Computed values

Compound, Space group, Case, Functional, Surface energy σ [J/m2]
Y₆AsO₁₂, R3̄, "(213̄1) slab, terminated by O over O and 2 O", r2SCAN, 0.78
NiPt, I4₁/amd, "(112) slab, terminated by NiPt over NiPt", r2SCAN, 1.74
ilmenite-type NiMnO₃, R3̄, "(101̄4) slab, terminated by O over 2 O", r²SCAN+U, 1.46
CoAs2, P21/c, "(100) surface, ending in As over Co", r2SCAN, 1.10
SrLaRh₄, F4̄3m, "(100) slab, terminated by half a plane of La over 2 Rh", r2SCAN, 1.45
SrAlSi, P6̄m2, "(0001) slab, terminated by half a plane of Sr over AlSi", r2SCAN, 1.04
Cd₂P₂O₇, P1̄, "(001) slab, terminated by 2 O over CdO", r2SCAN, 0.45
CdBeTe₂, Pmc2₁, "(110) slab, terminated by CdBeTe over Te", r²SCAN+rVV10, 0.36